DFT results

| crystal | space group | theory | remark | result |
|---|---|---|---|---|
| Nb(110) on LiF(001) (rock salt structure) | - | r²SCAN+rVV10 | this method failed a lab check: a work of adhesion's change between two substrates | work of separation 0.350 J/m²; work of adhesion (at most twice the metal's surface energy) 0.350 J/m²; contact angle 149 degrees |
| CaZn2 | Imma, #74 | DFT (r2SCAN) | - | shear modulus 27 GPa; Young's modulus 69 GPa |
| film of Rh(111) on Ca-terminated CaSnO3(010) (orthorhombic perovskite structure) | - | r²SCAN+rVV10 with HSE06 band edges | - | electron barrier 0.810 eV |
| R-3m RbDyO2(10-14)/I-42d CuInSe2(101) heterojunction | - | r²SCAN+rVV10 with HSE06 band edges | 4f levels left out | valence offset (film less substrate) -1.30 eV; conduction offset (film less substrate) 3.00 eV |
| P63/mmc Ti2AlC(0001) on Fddd TiSi2(001) | - | r²SCAN+rVV10 | - | work of separation 4.30 J/m²; shortest distance across 2.50 Å; contact potential 1.05 eV |
| HfN(100)/monolayer MoTe2 contact | - | r²SCAN+rVV10 | - | unrelaxed work of separation 1.56 J/m²; spacing 3.02 Å; work function of the contact 2.30 eV; change of vacuum level on adding the sheet 1.93 eV |
| Fd-3m YPt2(110) on a F-43m ZnS(110) substrate | - | r²SCAN+rVV10 | this method failed a lab check: work of separation | work of separation 1.52 J/m² |
| AlGaN (Al fraction 0.125)/In0.0625Al0.1875Ga0.75N interface on GaN(0001) | - | HSE06+SOC | this method failed a lab check: barrier for holes | hole barrier from the first layer into the second -0.0513 eV |
| I41/amd TbPO4(110)/Cm ScAl3N4(010) [wurtzite (11-20)] heterojunction | - | r²SCAN+rVV10 with HSE06 band edges | 4f levels left out | valence offset (film less substrate) -3.12 eV; conduction offset (film less substrate) -0.251 eV |
| Fm-3m CaO(100)/C2/m Lu2Si2O7(110) heterojunction | - | r²SCAN+rVV10 with HSE06 band edges | - | valence offset (film less substrate) 1.45 eV; conduction offset (film less substrate) 0.0320 eV |
| AlGaSb (Al fraction 0.4375)/InAlSb (In fraction 0.3125) interface on In0.3125Ga0.6875Sb(110) | - | HSE06+SOC | - | electron barrier from the first layer into the second 0.347 eV; hole barrier from the first layer into the second 0.114 eV; calculated first layer's gap 0.840 eV; calculated second layer's gap 1.30 eV |
| vertical HfS2/Mo0.75W0.25Se2 heterostructure of monolayers | - | r²SCAN+rVV10 with HSE06 band edges | - | electron barrier from the lower sheet into the upper -1.08 eV |
| P63/mmc Co(10-10) on a Pnma SrCaSi(001) substrate | - | r²SCAN+rVV10 | this method failed a lab check: work of separation | work of separation 2.12 J/m² |
| P-3m1 Sc2C(0001) on an I41/amd BaCu2O2(100) substrate | - | r²SCAN+rVV10 | - | shortest distance across 2.06 Å; interface dipole 2.25 eV |
| Pm-3m KMgH3(110) on R-3m B(11-20), fit 2 | - | r²SCAN+rVV10 | - | work of separation 2.16 J/m²; shortest distance across 1.20 Å; interface dipole 0.00791 eV |
| Imma Zn2SnO4(100) [spinel (110)] on P42/mnm TiO2(110), fit 2 | - | r²SCAN+rVV10 with HSE06 band edges | - | valence offset (film less substrate) -0.196 eV; conduction offset (film less substrate) -0.755 eV |
| SiGe (Ge fraction 0.40625)/SiGe (Ge fraction 0.21875) interface on Si0.5Ge0.5(001) | - | HSE06+SOC | - | electron barrier from the first layer into the second -0.158 eV; hole barrier from the first layer into the second 0.105 eV; calculated first layer's gap 0.924 eV; calculated second layer's gap 0.870 eV |
| I-4 ZnGa2S4(100)/Ia-3 In2O3(100) heterojunction | - | r²SCAN+rVV10 with HSE06 band edges | - | valence offset (film less substrate) 0.419 eV; conduction offset (film less substrate) 1.39 eV |
| Pnma BaCO3(001) with a R-3m Ti8C5(0001) overlayer | - | r²SCAN+rVV10 with HSE06 band edges | this method failed a lab check: a barrier's change between two metals on one substrate | electron barrier 0.481 eV; hole barrier 5.78 eV |
| F-43m BP(110) on Amm2 BaTiO3(010) | - | r²SCAN+rVV10 | - | work of separation 1.53 J/m²; shortest distance across 1.44 Å; interface dipole 1.98 eV |
| BiOCl on InSe | - | r²SCAN+rVV10 with HSE06 band edges | - | electron barrier from the lower sheet into the upper -0.596 eV |
| Fm-3m Ag(100) on a Pa-3 PtP2(100) substrate | - | r²SCAN+rVV10 | - | shortest distance across 2.49 Å; interface dipole -1.13 eV |
| P-3m1 PtTe2(0001) on a Fm-3m ZrO2(111) substrate | - | r²SCAN+rVV10 | this method failed a lab check: work of separation | work of separation 0.331 J/m² |
| P63/mmc C(0001) on I222 Ag2BaSnSe4(010) | - | r²SCAN+rVV10 with HSE06 band edges | this method failed a lab check: a barrier's change between two metals on one substrate | electron barrier 0.129 eV; hole barrier 0.744 eV |